Calculated properties

compound, symmetry, method, remark, magnetic moment [μB per atom], expt.
orthorhombic Sc₆Ge, "Pbcm, orthorhombic", r²SCAN, -, 0.00, -
SrCu6O8, Fm-3m, r²SCAN, the magnetic order is undecided, 0.05, -
monoclinic Ba₄SnC₃, "C2/m, monoclinic", r²SCAN, -, 0.00, -
tetragonal BeSnBi₂, "I4/mmm, tetragonal", r²SCAN+rVV10, -, 0.00, -
tetragonal Sr₂MoOS₃, "P4/mmm, tetragonal", r²SCAN, the magnetic order is undecided, 0.01, -
Fe2VO5, Cc, r²SCAN+U, -, 0.00, -
triclinic V₅O₆, "P-1, triclinic", r²SCAN, -, 0.00, -
rhombohedral LiRuO₃, "R3c, rhombohedral", r²SCAN, -, 0.60, -
trigonal AlCr₂TiN₄, "P3m1, trigonal", r²SCAN, -, 0.01, -
monoclinic V₅S₈, "C2/m, monoclinic", r²SCAN, -, 0.00, -
tetragonal CrAs, "P4/nmm, tetragonal", r²SCAN, the magnetic order is undecided, 0.00, "CrAs (zincblende, F-43m): saturation moment per atom = 1.5 μB (film, 300 K, epitaxial on GaAs(001), field in plane, SQUID magnetometry)"
orthorhombic Mn₂Co₅Sb, "Amm2, orthorhombic", r²SCAN, -, 1.94, -
orthorhombic Ga₂GeTe₄, "P2₁2₁2₁, orthorhombic", r²SCAN+rVV10, -, 0.00, -
triclinic Ta₂O₂N, "P1, triclinic", r²SCAN, -, 0.00, -
triclinic Ni₂Mo₃Cl₁₄, "P1, triclinic", r²SCAN+U+rVV10, -, 0.11, -
Tl4TiO4, P-1, r²SCAN+rVV10, -, 0.00, -
Pd4Ge3Te5, R3, r²SCAN+rVV10, -, 0.00, -
orthorhombic Ca₄P₂Se, "Cmcm, orthorhombic", r²SCAN, -, 0.00, -
triclinic Na₂LiTi₃H₃F₁₈, "P1, triclinic", r²SCAN, -, 0.00, -
tetragonal Sc₂MoO₅, "P4/m, tetragonal", r²SCAN, -, 0.00, -
orthorhombic Pb₂SnO₄, "Pbam, orthorhombic", r²SCAN+rVV10, -, 0.00, -
tetragonal Y₃BiO₆, "I4₁/acd, tetragonal", r²SCAN+rVV10, -, 0.00, -
ZrSnW2N6, P21/c, r²SCAN+rVV10, -, 0.00, -
hexagonal NbInSn, "P6₂22, hexagonal", r²SCAN, -, 0.00, -
cubic ZnGeAs₂, "F-43m, cubic", r²SCAN+rVV10, -, 0.00, -
Sc3MgPtP5, P63mc, r²SCAN+rVV10, -, 0.00, -
monoclinic Sn₃O₄, "P2₁/c, monoclinic", r²SCAN+rVV10, -, 0.00, -
Sc2WN4, R-3, r²SCAN, -, 0.00, -
monoclinic BiAlSe₂F₄, "P2₁/c, monoclinic", r²SCAN+rVV10, -, 0.00, -
orthorhombic SrMgPF, "Pnma, orthorhombic", r²SCAN, -, 0.00, -
hexagonal FeNi₃, "P6₃/mmc, hexagonal", r²SCAN, -, 1.31, "FeNi3 (Cu3Au type, Pm-3m): saturation moment per atom = 1.2 μB (0 K, ordered state)"
Zr6Si, Fmmm, r²SCAN, -, 0.00, -